Computed values

Formula & Space group & Theory & Largest lasting moment of a d shell in the paramagnet [μB] & Largest instantaneous moment of a d shell [μB] & Mass enhancement of the quasiparticles \\
\hline
tetragonal AgMoHf2 & P4/mmm & PBEsol+DMFT & 0.053 & 1.689 & 1.035 \\